First-principles data

We ran r2SCAN on HSE06 geometries on the B-C pair (B(Si)–C(Si)) in 3C-SiC (3C polytype, charge 0, spin 1/2, about Cs symmetry, nucleus: Si with 4 C at 1.87 to 1.91 Å, 1.91 Å from the atom with the most spin, mean of 2 alike) (remark: the isotropic part lacks core polarization) and found that its isotropic hyperfine interaction with the ²⁹Si nucleus is 30.5 MHz and its anisotropic ²⁹Si hyperfine constant b (A∥ = a + 2b) is 0.77 MHz.